Relaxed structures from a DFT study of Ga on As's site next to Si on As's site in GaAs (F-43m)

They can include metastable forms, forms that only their symmetry keeps from distorting, and reference structures, such as a clean host or a free molecule. Many lattices were held, and may come from another functional. Learned potentials proposed many of the starting structures, and made any amorphous part.

A supercell with the defect (106 As, 109 Ga and 1 Si atoms, charge +1, net moment 2 μB), relaxed in HSE06:
216
Lattice="0 0 -17.0037 17.0042 0 0 0 -17.0043 0" pbc="T T T"
Ga 14.143 -14.048 -16.961
Ga 5.675 -11.336 -17.002
Ga 11.318 -11.315 -16.993
Ga 17.001 -11.289 -16.992
Ga 2.841 -8.49 -16.999
Ga 8.502 -8.5 -17.002
Ga 14.166 -8.488 -16.999
Ga 0.004 -5.673 -17.001
Ga 5.678 -5.67 -17
Ga 2.859 -2.868 -16.984
Ga 5.68 -0.001 -16.996
Ga 0.143 -0.108 -16.924
As 1.448 -15.57 -15.568
As 7.091 -15.586 -15.581
As 12.775 -15.587 -15.609
As 9.918 -12.752 -15.589
As 4.256 -12.749 -15.585
As 15.615 -12.718 -15.56
As 1.428 -9.903 -15.576
As 7.087 -9.918 -15.585
As 12.753 -9.912 -15.587
As 4.259 -7.081 -15.581
As 9.92 -7.081 -15.587
As 15.588 -7.082 -15.584
As 1.422 -4.264 -15.579
As 7.091 -4.247 -15.587
As 12.755 -4.248 -15.59
As 4.26 -1.421 -15.584
As 9.927 -1.412 -15.59
As 15.581 -1.426 -15.584
Ga 14.18 -16.996 -14.162
Ga 0.005 -14.173 -14.151
Ga 5.672 -14.17 -14.169
Ga 11.336 -14.154 -14.169
Ga 2.839 -11.335 -14.167
Ga 8.5 -11.332 -14.164
Ga 0.003 -8.493 -14.164
Ga 5.671 -8.503 -14.165
Ga 11.332 -8.495 -14.167
Ga 2.843 -5.673 -14.158
Ga 8.503 -5.666 -14.169
Ga 14.172 -5.666 -14.171
Ga 0.019 -2.849 -14.156
Ga 5.676 -2.837 -14.164
Ga 11.338 -2.831 -14.173
Ga 8.506 0.001 -14.169
Ga 14.157 -11.312 -14.148
Ga 2.86 -0.013 -14.15
As 9.922 -15.587 -12.756
As 7.084 -12.752 -12.75
As 12.755 -12.752 -12.75
As 9.918 -9.916 -12.752
As 7.086 -7.084 -12.752
As 12.754 -7.08 -12.755
As 15.584 -4.252 -12.752
As 9.921 -4.247 -12.757
As 7.089 -1.415 -12.752
As 12.755 -1.412 -12.76
As 4.26 -15.582 -12.744
As 15.591 -15.586 -12.745
As 1.424 -12.751 -12.748
As 4.253 -9.92 -12.749
As 15.596 -9.911 -12.746
As 1.421 -7.086 -12.748
As 4.255 -4.249 -12.749
As 1.42 -1.415 -12.748
Ga 2.835 -14.173 -11.327
Ga 8.498 -14.166 -11.331
Ga 14.171 -14.168 -11.33
Ga 0.002 -11.337 -11.331
Ga 5.666 -11.338 -11.329
Ga 11.329 -11.333 -11.334
Ga 2.836 -8.505 -11.331
Ga 8.499 -8.5 -11.334
Ga 14.165 -8.499 -11.335
Ga 0.004 -5.669 -11.337
Ga 5.67 -5.669 -11.333
Ga 11.334 -5.667 -11.338
Ga 2.841 -2.835 -11.328
Ga 8.501 -2.835 -11.337
Ga 14.172 -2.83 -11.339
Ga 0.005 0 -11.326
Ga 5.672 -0.002 -11.33
Ga 11.336 0.001 -11.339
As 1.418 -15.586 -9.913
As 7.074 -15.584 -9.911
As 12.748 -15.587 -9.925
As 4.248 -12.754 -9.91
As 9.916 -12.752 -9.918
As 15.588 -12.753 -9.918
As 1.418 -9.921 -9.917
As 7.083 -9.92 -9.918
As 12.751 -9.918 -9.921
As 4.252 -7.086 -9.918
As 9.918 -7.083 -9.921
As 15.589 -7.085 -9.926
As 1.419 -4.255 -9.923
As 7.084 -4.25 -9.919
As 12.752 -4.248 -9.927
As 4.25 -1.411 -9.913
As 9.916 -1.415 -9.925
As 15.587 -1.419 -9.922
Ga 5.646 -14.173 -8.479
Ga 11.335 -14.17 -8.505
Ga 17.002 -14.171 -8.497
Ga 2.83 -11.337 -8.495
Ga 8.495 -11.338 -8.499
Ga 14.168 -11.336 -8.507
Ga 0.002 -8.498 -8.507
Ga 5.666 -8.503 -8.5
Ga 11.33 -8.505 -8.505
Ga 2.837 -5.668 -8.502
Ga 8.498 -5.669 -8.504
Ga 14.163 -5.674 -8.514
Ga 0.004 -2.84 -8.51
Ga 5.666 -2.834 -8.502
Ga 11.328 -2.837 -8.512
Ga 2.83 -0.001 -8.487
Ga 8.495 -0.002 -8.506
Ga 14.164 -0.001 -8.515
As 9.909 -15.582 -7.095
As 15.582 -15.603 -7.101
As 1.414 -12.757 -7.076
As 7.078 -12.755 -7.08
As 12.752 -12.75 -7.09
As 4.249 -9.921 -7.083
As 9.915 -9.921 -7.086
As 15.576 -9.907 -7.095
As 1.419 -7.086 -7.087
As 7.083 -7.086 -7.085
As 12.747 -7.084 -7.093
As 15.592 -4.267 -7.104
As 4.249 -4.249 -7.085
As 9.914 -4.249 -7.09
As 1.407 -1.427 -7.093
As 7.077 -1.412 -7.084
As 12.749 -1.421 -7.097
As 4.211 -15.577 -7.046
Ga 0.015 -16.987 -5.672
Ga 8.496 -14.173 -5.667
Ga 14.179 -14.18 -5.697
Ga 0.003 -11.314 -5.693
Ga 5.661 -11.338 -5.664
Ga 11.334 -11.336 -5.672
Ga 2.835 -8.501 -5.67
Ga 8.497 -8.506 -5.671
Ga 14.166 -8.493 -5.674
Ga 0.003 -5.67 -5.671
Ga 5.667 -5.668 -5.671
Ga 11.322 -5.676 -5.677
Ga 14.145 -2.874 -5.701
Ga 2.836 -2.825 -5.67
Ga 8.492 -2.835 -5.675
Ga 5.652 -0.001 -5.663
Ga 11.314 -0.013 -5.695
Ga 2.754 -14.183 -5.588
As 7.078 -15.587 -4.252
As 12.737 -15.578 -4.281
As 9.916 -12.752 -4.256
As 15.551 -12.725 -4.256
As 7.083 -9.922 -4.251
As 12.743 -9.904 -4.261
As 4.253 -7.087 -4.253
As 9.913 -7.088 -4.255
As 15.587 -7.083 -4.255
As 1.424 -4.255 -4.257
As 7.088 -4.255 -4.253
As 12.745 -4.265 -4.256
As 15.602 -1.471 -4.31
As 9.913 -1.415 -4.255
Si 1.379 -15.683 -4.217
As 4.242 -12.757 -4.247
As 1.414 -9.918 -4.249
As 4.254 -1.425 -4.239
Ga 0.211 -13.997 -3.045
Ga 14.108 -0.107 -2.979
Ga 11.322 -2.849 -2.855
Ga 2.834 -16.98 -2.849
Ga 5.665 -14.17 -2.83
Ga 11.324 -14.176 -2.839
Ga 2.858 -11.314 -2.839
Ga 8.5 -11.337 -2.835
Ga 14.159 -11.294 -2.83
Ga 0.005 -8.491 -2.838
Ga 5.674 -8.498 -2.839
Ga 11.331 -8.496 -2.836
Ga 2.838 -5.669 -2.836
Ga 8.502 -5.67 -2.841
Ga 14.169 -5.674 -2.837
Ga 0 -2.853 -2.837
Ga 5.673 -2.838 -2.837
Ga 8.493 0 -2.838
Ga 15.507 -15.726 -1.361
As 4.269 -15.602 -1.412
As 9.914 -15.585 -1.422
As 7.085 -12.753 -1.418
As 1.419 -12.725 -1.379
As 12.736 -12.727 -1.438
As 4.26 -9.907 -1.405
As 9.914 -9.913 -1.423
As 15.585 -9.899 -1.417
As 1.422 -7.082 -1.417
As 7.089 -7.084 -1.416
As 12.75 -7.083 -1.418
As 4.265 -4.263 -1.419
As 9.918 -4.251 -1.415
As 15.59 -4.263 -1.42
As 1.467 -1.463 -1.435
As 7.086 -1.419 -1.418
As 12.752 -1.423 -1.418
Ga 11.331 -16.997 -0.012
Ga 2.865 -14.177 -0.011
Ga 8.498 -14.169 0
Ga 11.337 -5.667 -0.001
Ga 8.504 -2.829 -0.002
Ga 14.176 -2.85 -0.011

A supercell with the defect (106 As, 109 Ga and 1 Si atoms, charge +1), relaxed in HSE06:
216
Lattice="0 0 -17.0037 17.0042 0 0 0 -17.0043 0" pbc="T T T"
Ga 11.32 -16.976 -16.994
Ga 2.845 -14.205 -17.001
Ga 8.491 -14.166 -16.999
Ga 5.668 -11.343 -16.999
Ga 11.292 -11.29 -16.992
Ga 16.993 -11.308 -16.994
Ga 2.838 -8.498 -16.996
Ga 8.496 -8.498 -16.999
Ga 14.168 -8.491 -17
Ga 0.015 -5.68 -16.99
Ga 5.689 -5.685 -16.994
Ga 11.341 -5.67 -16.999
Ga 2.896 -2.905 -16.973
Ga 14.214 -2.86 -16.979
Ga 8.502 -2.828 -16.999
Ga 5.676 -0.007 -16.992
As 1.441 -15.625 -15.58
As 7.088 -15.589 -15.58
As 12.801 -15.572 -15.639
As 4.245 -12.761 -15.59
As 9.917 -12.751 -15.589
As 15.591 -12.773 -15.62
As 1.421 -9.914 -15.579
As 7.085 -9.923 -15.585
As 12.752 -9.913 -15.589
As 4.261 -7.091 -15.577
As 9.921 -7.085 -15.585
As 15.589 -7.087 -15.581
As 1.434 -4.277 -15.567
As 7.096 -4.253 -15.581
As 12.756 -4.252 -15.583
As 4.271 -1.434 -15.574
As 9.924 -1.413 -15.584
As 15.624 -1.447 -15.568
Ga 8.504 -17.002 -14.165
Ga 14.199 -17.003 -14.192
Ga 0.007 -14.2 -14.19
Ga 5.665 -14.175 -14.168
Ga 11.351 -14.159 -14.188
Ga 2.834 -11.344 -14.169
Ga 8.497 -11.337 -14.163
Ga 14.159 -11.34 -14.179
Ga 0.002 -8.502 -14.164
Ga 5.671 -8.51 -14.163
Ga 11.335 -8.497 -14.164
Ga 2.846 -5.684 -14.15
Ga 8.508 -5.668 -14.164
Ga 14.176 -5.669 -14.165
Ga 5.683 -2.84 -14.155
Ga 11.343 -2.83 -14.169
Ga 2.86 -0.018 -14.151
Ga 0.022 -2.862 -14.146
As 9.93 -15.584 -12.765
As 15.594 -15.591 -12.757
As 1.411 -12.766 -12.768
As 7.08 -12.756 -12.752
As 12.758 -12.757 -12.757
As 4.25 -9.928 -12.75
As 9.917 -9.919 -12.754
As 15.589 -9.929 -12.762
As 7.087 -7.086 -12.752
As 12.754 -7.082 -12.751
As 9.926 -4.247 -12.753
As 12.764 -1.404 -12.772
As 4.262 -15.592 -12.742
As 1.42 -7.096 -12.742
As 4.257 -4.253 -12.743
As 15.591 -4.262 -12.743
As 1.428 -1.425 -12.742
As 7.095 -1.416 -12.742
Ga 11.342 -17.002 -11.347
Ga 2.829 -14.179 -11.339
Ga 8.499 -14.168 -11.336
Ga 14.176 -14.174 -11.34
Ga 0 -11.346 -11.344
Ga 5.664 -11.342 -11.331
Ga 11.332 -11.335 -11.34
Ga 2.836 -8.511 -11.33
Ga 8.5 -8.502 -11.334
Ga 14.166 -8.505 -11.34
Ga 0.005 -5.675 -11.332
Ga 5.672 -5.671 -11.33
Ga 11.337 -5.664 -11.334
Ga 2.843 -2.837 -11.322
Ga 8.508 -2.834 -11.331
Ga 14.177 -2.827 -11.347
Ga 0.008 -0.004 -11.335
Ga 5.673 -0.003 -11.324
As 1.417 -15.589 -9.916
As 7.077 -15.584 -9.906
As 12.75 -15.585 -9.929
As 4.24 -12.76 -9.918
As 9.915 -12.752 -9.922
As 15.587 -12.755 -9.923
As 1.414 -9.928 -9.924
As 7.081 -9.921 -9.92
As 12.748 -9.918 -9.925
As 4.251 -7.088 -9.918
As 9.918 -7.081 -9.922
As 15.585 -7.083 -9.923
As 1.419 -4.257 -9.917
As 7.087 -4.249 -9.917
As 12.756 -4.239 -9.926
As 4.252 -1.412 -9.905
As 9.926 -1.41 -9.923
As 15.589 -1.418 -9.923
Ga 14.168 -17.001 -8.519
Ga 0 -14.169 -8.503
Ga 5.637 -14.173 -8.481
Ga 11.336 -14.168 -8.513
Ga 2.829 -11.34 -8.501
Ga 8.493 -11.337 -8.504
Ga 14.169 -11.334 -8.514
Ga 0.002 -8.496 -8.516
Ga 5.666 -8.503 -8.501
Ga 11.331 -8.5 -8.508
Ga 2.839 -5.669 -8.5
Ga 8.5 -5.667 -8.503
Ga 14.164 -5.659 -8.509
Ga 0.005 -2.835 -8.508
Ga 5.67 -2.834 -8.498
Ga 11.335 -2.831 -8.506
Ga 2.827 -0.001 -8.485
Ga 8.499 -0.001 -8.505
As 9.911 -15.574 -7.093
As 15.584 -15.599 -7.102
As 1.411 -12.754 -7.077
As 7.069 -12.753 -7.087
As 12.745 -12.745 -7.097
As 4.246 -9.922 -7.087
As 9.911 -9.916 -7.092
As 15.572 -9.895 -7.108
As 1.418 -7.089 -7.09
As 7.083 -7.084 -7.087
As 12.746 -7.072 -7.097
As 4.251 -4.249 -7.082
As 9.917 -4.243 -7.089
As 15.595 -4.25 -7.085
As 1.405 -1.425 -7.084
As 7.081 -1.409 -7.082
As 12.759 -1.411 -7.085
As 4.203 -15.578 -7.039
Ga 0.028 -16.963 -5.668
Ga 8.483 -14.17 -5.672
Ga 14.192 -14.157 -5.713
Ga 0.004 -11.29 -5.712
Ga 5.659 -11.334 -5.667
Ga 11.329 -11.329 -5.677
Ga 2.837 -8.5 -5.671
Ga 8.496 -8.501 -5.672
Ga 14.165 -8.482 -5.682
Ga 0.007 -5.672 -5.669
Ga 5.67 -5.666 -5.67
Ga 11.325 -5.665 -5.677
Ga 14.152 -2.85 -5.672
Ga 2.839 -2.825 -5.666
Ga 8.497 -2.831 -5.673
Ga 5.65 -0.003 -5.661
Ga 11.312 -0.007 -5.694
Ga 2.752 -14.17 -5.579
As 7.074 -15.586 -4.252
As 12.732 -15.533 -4.276
As 9.898 -12.742 -4.269
As 15.542 -12.678 -4.291
As 1.414 -9.916 -4.251
As 7.079 -9.917 -4.254
As 12.733 -9.884 -4.274
As 4.254 -7.087 -4.254
As 9.912 -7.077 -4.257
As 15.588 -7.083 -4.256
As 1.426 -4.259 -4.257
As 7.091 -4.25 -4.252
As 15.638 -1.432 -4.251
Si 1.371 -15.673 -4.19
As 4.246 -12.755 -4.242
As 12.753 -4.258 -4.246
As 4.253 -1.423 -4.236
As 9.918 -1.409 -4.247
Ga 0.126 -13.99 -3.053
Ga 13.97 -0.179 -3.044
Ga 2.821 -16.999 -2.832
Ga 8.487 -17.002 -2.835
Ga 5.66 -14.176 -2.823
Ga 11.29 -14.148 -2.834
Ga 2.845 -11.324 -2.84
Ga 8.49 -11.332 -2.835
Ga 14.145 -11.269 -2.848
Ga 0.004 -8.492 -2.836
Ga 5.668 -8.501 -2.837
Ga 11.324 -8.486 -2.838
Ga 2.843 -5.672 -2.831
Ga 8.502 -5.664 -2.84
Ga 14.174 -5.677 -2.831
Ga 0.035 -2.865 -2.798
Ga 5.672 -2.84 -2.833
Ga 11.325 -2.846 -2.848
As 12.682 -12.667 -1.465
As 4.262 -15.61 -1.409
As 9.906 -15.582 -1.42
As 1.4 -12.753 -1.385
As 7.082 -12.753 -1.418
As 4.252 -9.916 -1.404
As 9.898 -9.898 -1.428
As 15.584 -9.902 -1.419
As 1.424 -7.086 -1.416
As 7.092 -7.089 -1.417
As 12.75 -7.084 -1.417
As 4.288 -4.287 -1.416
As 15.597 -4.273 -1.411
As 9.921 -4.249 -1.406
As 1.522 -1.518 -1.403
As 7.085 -1.42 -1.415
As 12.761 -1.422 -1.368
Ga 15.772 -15.582 -1.262
Ga 14.102 -14.058 -0.117
Ga 0.109 -0.134 -0.017
